First-principles data

GaNbO₄ (gallium niobate) (#216), +0.75% uniaxial strain parallel to [110] / N12 (remark: without LO-TO splitting) / top zone-centre optical mode 1017 1/cm
CuTiHf (#107), +3% uniaxial strain parallel to [100] / PET-OMat-S (machine-learned potential) (remark: without LO-TO splitting) / top zone-centre optical mode 239 1/cm
SnRh₂Y (#139), shear strain of +1.5% between the [110] and [001] directions / PET-OMAD-S (machine-learned potential) (remark: without LO-TO splitting) / top zone-centre optical mode 209 1/cm
GaZn₂Rh₄Hf (#123) / PBEsol (remark: without LO-TO splitting) / top zone-centre optical mode 247 1/cm
BiCuBaSe₃ (#11) / r2SCAN (remark: without LO-TO splitting) / top zone-centre optical mode 181 1/cm
CrMo₂W (#123) / r2SCAN (remark: without LO-TO splitting) / top zone-centre optical mode 271 1/cm
TiNa₂O₃ (#15) / r2SCAN (remark: without LO-TO splitting) / top zone-centre optical mode 798 1/cm
InTi₃Si₂ (#123) / PET-OMAD-S (machine-learned potential) (remark: without LO-TO splitting) / top zone-centre optical mode 369 1/cm
Ga2BAs2Sb (Imm2) / PBEsol (remark: without LO-TO splitting) / top zone-centre optical mode 597 1/cm
RbCrS2 (R3m), -2% biaxial strain in the (10-10) plane / SevenNet-l3i5 (machine-learned potential) (remark: without LO-TO splitting) / top zone-centre optical mode 300 1/cm
TlAgSe₂ (#166), (11-20) in-plane biaxial strain of +2.4%, no out-of-plane cell relaxation / PBEsol (remark: without LO-TO splitting) / top zone-centre optical mode 133 1/cm
ZrLi₂KCsTe₄ (#3), same cell size and shape as CsKLi₂ZrSe₄ / r2SCAN (remark: without LO-TO splitting) / top zone-centre optical mode 437 1/cm
CoRhCaP₂ (#119), shear strain of +1.5% between the [110] and [001] directions / MACE-MPA-0 (machine-learned potential) (remark: without LO-TO splitting) / top zone-centre optical mode 339 1/cm
NbPb₂O₄ (#139) / MACE-MPA-0 (machine-learned potential) (remark: without LO-TO splitting) / top zone-centre optical mode 461 1/cm
SiH₃I (#31) / PET-MAD-S 1.6+D3(BJ) (machine-learned potential) (remark: without LO-TO splitting) / top zone-centre optical mode 2306 1/cm
SnCu₂MgTe₄ (#111) / PBEsol (remark: without LO-TO splitting) / top zone-centre optical mode 281 1/cm